Calculated properties

| crystal | space group | case | functional | remark | conduction band minimum below the vacuum level [eV] |
|---|---|---|---|---|---|
| (101̄) Sc₇V₉O₂₄ surface | P1 | terminated by O over VO, from the bulk band edges | r²SCAN+U | - | 3.04 |
| (001) Pr₃NS₃ surface | Pnma | terminated by S over S, Pr, Pr, Pr, NS, NS, Pr, Pr, Pr, S, S, S, S and 2 Pr, from the bulk band edges | HSE | 4f levels left out | 3.97 |
| CaTiF6 | Fm-3m | (111) surface, ending in half a plane of Ca over 3 F, from the bulk band edges | r²SCAN | - | 5.20 |
| (111) NiSi₆₄ surface | P4̄3m | terminated by 16 Si over 16 Si and Ni, from the bulk band edges | r²SCAN | - | 4.42 |
| (100) B₂SeS₂ surface | I4₁md | terminated by B (out of BS) over S (out of BS) and B₂Se₂S₂, from the bulk band edges | HSE | - | 3.46 |
| (110) lanthanum tantalate surface | Cmc2₁ | terminated by O over La, from the bulk band edges | r²SCAN | - | 2.13 |
| (131) Mg₆Se₅S surface | C2/m | terminated by Mg₆Se₅S over Mg₆Se₅S, from the bulk band edges | HSE | - | 2.80 |
| (100) CuPS₃ surface | P4₂/mnm | terminated by 2 S over S, from the bulk band edges | r²SCAN | - | 4.12 |
| PtP2O7 | P21/c | (11-1) surface, ending in O over O (out of 3 O), O, P, PO2, O, 2 O (out of 3 O) and O, from the bulk band edges | HSE | - | 7.59 |
| (102) tellurium tetrafluoride surface | P2₁2₁2₁ | terminated by F over 2 F, F and Te₂F₃, from the bulk band edges | HSE | - | 3.18 |
| K6Na3AlSb4 | P63/mmc | (10-12) surface, ending in half a plane of K over Sb, from the bulk band edges | r²SCAN+rVV10 | - | 1.69 |
| (100) NH₄Sn(SO₄)F surface | P2₁/c | terminated by F (out of HSF) over Sn, H, O, NHO₂, HS (out of HSF) and H, from the bulk band edges | r²SCAN+rVV10 | - | 1.79 |
| (001) C₇H₁₂Li₂O₁₁S surface | P1̄ | terminated by 2 H over half a plane of H and 2 O, from the bulk band edges | HSE | - | 1.68 |
| (103) ordered Hf₀.₅Zr₀.₅O₂ surface | I4₁md | terminated by 2 O over HfZr (out of Hf₃Zr), 2 O, 2 O and 2 O, from the bulk band edges | HSE | - | 3.09 |
| (110) chalcopyrite ZnSiSb₂ surface | - | terminated by ZnSiSb₂ over ZnSiSb₂, from the bulk band edges | r²SCAN+rVV10 | - | 3.88 |
| (112̄0) magnesium selenide surface | R3m | terminated by MgSe over MgSe, from the bulk band edges | r²SCAN+rVV10 | - | 3.27 |
| (001) copper metasilicate surface | Pmma | terminated by O (out of SiO) over Si (out of SiO) and 2 O, from the bulk band edges | HSE | - | 3.84 |
| (010) Na₃HoCl₆ surface | P2₁/c | terminated by Cl over Cl, from the bulk band edges | HSE | 4f levels left out | 1.83 |
| (010) sodium tetrahydroxozincate surface | P2₁/c | terminated by H over O, OH₂, Na and OH, from the bulk band edges | r²SCAN | - | 1.88 |
| Pb3SnTe4 | P4/mmm | (001) surface, ending in PbTe over PbTe and PbTe, from the bulk band edges | HSE | - | 3.59 |
| In2SbP | I-42d | (101) surface, ending in half a plane of Sb over In, from the bulk band edges | HSE | - | 4.00 |
| (112̄0) Na₂OsO₄ surface | P6̄2m | terminated by 2 Na over 2 O, from the bulk band edges | r²SCAN | - | 2.96 |
| TlCuHfS3 | Cmcm | (010) surface, ending in Tl over 2 S, from the bulk band edges | r²SCAN | - | 3.16 |
| (010) Sr₂NbN₃ surface | C2/c | terminated by 2 Sr over 2 N, from the bulk band edges | r²SCAN | - | -0.18 |